First-principles data

| Formula | Space group | Case | Theory | Remark | Square-wire resistivity at 295 K (5 nm wide) [μΩ cm] | Square-wire resistivity at 295 K (10 nm wide) [μΩ cm] | Square-wire resistivity at 295 K (20 nm wide) [μΩ cm] |
|---|---|---|---|---|---|---|---|
| BPd2 | Pnnm | J ⟂ [001] within the (010) surface plane, single crystal, Fuchs-Sondheimer-type diffuse surfaces with p = 0 | r²SCAN + a Boltzmann size-effect model | not checked against measurements; its bulk resistivity comes from a calculation that missed its lab check | 38.6 | 23.6 | 16.2 |
| scandium digermanide (ScGe2) | Cmcm | J ∥ [10-1] on (101), single crystal, Fuchs-Sondheimer-type diffuse surfaces with p = 0 | r²SCAN + a Boltzmann size-effect model | not checked against measurements; its bulk resistivity comes from a calculation that missed its lab check | 32.0 | 24.2 | 20.2 |